Simulation summary

formula & space group & functional & result \\
\hline
In$_{7}$Pd$_{5}$Ca & Imm2, #44 & r2SCAN & average Bader volume of Ca 14.6 Å³; average Bader volume of Pd 19.9 Å³; average Bader volume of In 20.6 Å³ \\
EuZrSe3 & Pnma & r2SCAN & average Bader volume of Eu 20.5 Å³; average Bader volume of Zr 13.5 Å³; average Bader volume of Se 30.9 Å³ \\
C$_{5}$H$_{5}$Ag$_{2}$Cl$_{2}$NS & P2$_{1}$/c, #14 & r²SCAN+rVV10 & average Bader volume of Ag 19.6 Å³; average Bader volume of C 10.0 Å³; average Bader volume of N 12.9 Å³; average Bader volume of H 5.1 Å³; average Bader volume of S 20.8 Å³; average Bader volume of Cl 28.0 Å³ \\
AgAu6 & P4/mmm & r2SCAN & average Bader volume of Ag 15.0 Å³; average Bader volume of Au 19.4 Å³ \\
ordered ScIn$_{0.5}$Ga$_{0.5}$ & Pmma, #51 & r2SCAN & average Bader volume of Sc 12.9 Å³; average Bader volume of In 29.4 Å³; average Bader volume of Ga 26.7 Å³ \\
C$_{8}$H$_{2}$I$_{3}$NO$_{4}$Pb & P3$_{1}$, #144 & r²SCAN+rVV10 & average Bader volume of Pb 23.7 Å³; average Bader volume of C 8.6 Å³; average Bader volume of O 16.3 Å³; average Bader volume of N 14.8 Å³; average Bader volume of H 3.0 Å³; average Bader volume of I 41.8 Å³ \\
La6Sn2BiSe3 & C2/m & r²SCAN+rVV10 & average Bader volume of La 24.6 Å³; average Bader volume of Sn 43.5 Å³; average Bader volume of Bi 44.2 Å³; average Bader volume of Se 35.5 Å³ \\
Ga$_{2}$Ag$_{3}$Ca & P6/mmm, #191 & r2SCAN & average Bader volume of Ca 15.3 Å³; average Bader volume of Ag 22.3 Å³; average Bader volume of Ga 18.4 Å³ \\
ZnRh$_{5}$La$_{2}$B$_{2}$ & P4/mbm, #127 & r2SCAN & average Bader volume of La 17.6 Å³; average Bader volume of Rh 17.2 Å³; average Bader volume of Zn 14.5 Å³; average Bader volume of B 8.1 Å³ \\
In$_{4}$PdIrSr$_{2}$ & Amm2, #38 & r2SCAN & average Bader volume of Sr 19.6 Å³; average Bader volume of Ir 27.9 Å³; average Bader volume of Pd 24.8 Å³; average Bader volume of In 26.0 Å³ \\
HfTlPS$_{5}$ & P$\bar{1}$, #2 & r²SCAN+rVV10 & average Bader volume of Tl 32.2 Å³; average Bader volume of Hf 12.4 Å³; average Bader volume of P 9.9 Å³; average Bader volume of S 29.0 Å³ \\
ordered AcGa$_{0.5}$Al$_{0.5}$O$_{3}$ & Fm$\bar{3}$m, #225 & r2SCAN & average Bader volume of Ga 6.6 Å³; average Bader volume of Al 3.2 Å³; average Bader volume of Ac 19.1 Å³; average Bader volume of O 11.8 Å³ \\
C$_{19}$H$_{14}$NP & P$\bar{1}$, #2 & r²SCAN+rVV10 & average Bader volume of C 11.5 Å³; average Bader volume of H 6.7 Å³; average Bader volume of P 17.9 Å³; average Bader volume of N 21.2 Å³ \\
Ce$_{2}$CsBr$_{7}$ & Pnma, #62 & r²SCAN+U & average Bader volume of Cs 40.9 Å³; average Bader volume of Ce 21.0 Å³; average Bader volume of Br 40.1 Å³ \\
Sr2SnTe3 & Immm & r²SCAN+rVV10 & average Bader volume of Sr 20.5 Å³; average Bader volume of Sn 27.0 Å³; average Bader volume of Te 48.5 Å³ \\
SnCdCaCl$_{6}$ & P$\bar{3}$1c, #163 & r²SCAN+rVV10 & average Bader volume of Ca 13.1 Å³; average Bader volume of Cd 15.8 Å³; average Bader volume of Sn 22.5 Å³; average Bader volume of Cl 32.1 Å³ \\
BaSi$_{2}$As$_{2}$ & P4$_{2}$mc, #105 & r²SCAN+rVV10 & average Bader volume of Ba 26.8 Å³; average Bader volume of Si 17.8 Å³; average Bader volume of As 31.2 Å³ \\
Zr$_{3}$CrS$_{6}$ & R$\bar{3}$, #148 & r2SCAN & average Bader volume of Cr 11.1 Å³; average Bader volume of Zr 12.8 Å³; average Bader volume of S 25.9 Å³ \\
AgC4PN4F2 & Pbcm & r2SCAN & average Bader volume of Ag 22.4 Å³; average Bader volume of C 11.2 Å³; average Bader volume of P 3.0 Å³; average Bader volume of N 22.2 Å³; average Bader volume of F 15.7 Å³ \\
InZnKBr$_{4}$ & P2$_{1}$/m, #11 & r²SCAN+rVV10 & average Bader volume of K 21.8 Å³; average Bader volume of Zn 13.3 Å³; average Bader volume of In 31.3 Å³; average Bader volume of Br 38.9 Å³ \\
V5W2Cr & I4/mmm & r2SCAN & average Bader volume of V 11.3 Å³; average Bader volume of W 19.8 Å³; average Bader volume of Cr 13.8 Å³ \\
LaRb$_{3}$Te$_{2}$O$_{9}$ & P6$_{3}$/mmc, #194 & r2SCAN & average Bader volume of Rb 24.0 Å³; average Bader volume of La 18.5 Å³; average Bader volume of Te 8.9 Å³; average Bader volume of O 15.5 Å³ \\
C6H10BaNiO11 & Cc & r²SCAN+U+rVV10 & average Bader volume of Ba 23.8 Å³; average Bader volume of Ni 8.8 Å³; average Bader volume of H 3.8 Å³; average Bader volume of C 6.4 Å³; average Bader volume of O 16.1 Å³ \\
SnZnMg$_{4}$ & R$\bar{3}$m, #166 & r2SCAN & average Bader volume of Mg 9.1 Å³; average Bader volume of Zn 50.2 Å³; average Bader volume of Sn 57.6 Å³ \\
ZnFe$_{9}$Si$_{2}$ & I4/mmm, #139 & r2SCAN & average Bader volume of Fe 11.2 Å³; average Bader volume of Zn 12.0 Å³; average Bader volume of Si 12.9 Å³ \\
Cu$_{3}$AgK$_{2}$F$_{12}$ & Cm, #8 & r2SCAN & average Bader volume of K 22.3 Å³; average Bader volume of Ag 15.1 Å³; average Bader volume of Cu 7.3 Å³; average Bader volume of F 14.3 Å³ \\
ZnPd$_{14}$V & P4/mmm, #123 & r2SCAN & average Bader volume of V 9.9 Å³; average Bader volume of Pd 15.3 Å³; average Bader volume of Zn 10.9 Å³ \\
In$_{2}$RuMgBa & P4/mmm, #123 & r2SCAN & average Bader volume of Ba 30.3 Å³; average Bader volume of Mg 10.9 Å³; average Bader volume of Ru 35.2 Å³; average Bader volume of In 30.6 Å³ \\
SrSnTe2 & P21/c & r²SCAN+rVV10 & average Bader volume of Sr 20.3 Å³; average Bader volume of Sn 28.6 Å³; average Bader volume of Te 46.6 Å³ \\
FeZnGeO$_{4}$ & P4$_{1}$22, #91 & r²SCAN+U & average Bader volume of Zn 10.8 Å³; average Bader volume of Fe 9.2 Å³; average Bader volume of Ge 6.2 Å³; average Bader volume of O 11.9 Å³ \\
GaSc$_{3}$S$_{6}$ & Cmc2$_{1}$, #36 & r2SCAN & average Bader volume of Sc 10.5 Å³; average Bader volume of Ga 12.4 Å³; average Bader volume of S 25.9 Å³ \\
CoAc$_{2}$RbO$_{5}$ & P4/mbm, #127 & r²SCAN+U & average Bader volume of Rb 23.2 Å³; average Bader volume of Co 12.1 Å³; average Bader volume of Ac 20.8 Å³; average Bader volume of O 14.4 Å³ \\